Formula, Symmetry, Method, Volume [Å^3/atom]
MgSiSb2, Pna21, DFT-PBEsol, 30